Task: estimate the HSE06 result for PrSiAs3 (Pna21) (remark: 4f levels left out).
Answer: calculated VBM–CBM gap 0.00 eV